Simulation summary

With r2SCAN, we obtain for ZrMnGe in Pnma a volume of 17.1 Å³/atom.
Calculations on BiHg4Se2Cl5 in P21/c with r²SCAN+rVV10 yield a volume of 28.8 Å³/atom.
With r2SCAN, we obtain for EuMnNH2 in P4/mmm a volume of 10.2 Å³/atom.
With r2SCAN, we obtain for BaLa4Au5 in P4/mmm a volume of 27.8 Å³/atom.
With r2SCAN, we obtain for Hf8Rh3Ag in P4/mmm a volume of 19.1 Å³/atom.
Calculations on HfNbZn6 in P4/mmm with r2SCAN yield a volume of 15.4 Å³/atom.
Calculations on RbMnAlTe3 in Cmcm with r²SCAN+rVV10 yield a volume of 32.5 Å³/atom.
Calculations on Y5Ga2Ge2 in Cmce with r2SCAN yield a volume of 24.7 Å³/atom.